Calculated properties

Crystal; Space group; System; Functional; Result
tetragonal niobium monophosphide; No. 109; (001) plane strained biaxially by +2.25%; PET-OMat-S (machine-learned potential); "elastic strain energy 17.26 meV/atom; average in-plane stress (tensile positive) 7.415 GPa"
orthorhombic Ni2InSb; No. 51; uniaxial strain ε = -1% along [001]; PET-OMat-S (machine-learned potential); "elastic strain energy 0.443 meV/atom; axial stress under uniaxial loading (tensile positive) -0.790 GPa"
BaPbZr2O6; Pmm2; -2.4% uniaxial strain along [100]; PET-OMat-S (machine-learned potential); "elastic strain energy 5.567 meV/atom; axial stress under uniaxial loading (tensile positive) -4.750 GPa"
hexagonal Ti3C2Si; No. 194; (11-20) plane strained biaxially by -0.75%; PET-MAD-S 1.6 (machine-learned potential); "elastic strain energy 1.453 meV/atom; average in-plane stress (tensile positive) -2.629 GPa"
hexagonal TlGaSSe; No. 187; uniaxial strain ε = -2% along [1-100]; PET-OMAD-S+D3(BJ) (machine-learned potential); "elastic strain energy 1.906 meV/atom; axial stress under uniaxial loading (tensile positive) -1.278 GPa"
tetragonal HfTi2N3; No. 139; ε_biax = +2.25% in the (001) plane, all other strains zero; PET-MAD-S 1.6 (machine-learned potential); "elastic strain energy 19.62 meV/atom; average in-plane stress (tensile positive) 12.68 GPa"
Ge3Si; P-4m2; -1% uniaxial strain along [001]; GFN1-xTB (tight binding); "elastic strain energy 0.526 meV/atom; axial stress under uniaxial loading (tensile positive) -0.720 GPa"
orthorhombic GeSi2O6; No. 21; uniaxial strain ε = -1% along [001]; PBE; "elastic strain energy 0.376 meV/atom; axial stress under uniaxial loading (tensile positive) -0.780 GPa"